Calculated properties

| crystal | symmetry | system | functional | 50% thermal conductivity accumulation frequency [cm-1] | 90% thermal conductivity accumulation frequency [cm-1] |
|---|---|---|---|---|---|
| Y6CrSi2S14 | P1 | at 600 K | r2SCAN meta-GGA | 44 | 100 |
| MnSr2S3 | No. 62 | T/K = 600 | r2SCAN meta-GGA | 50 | 123 |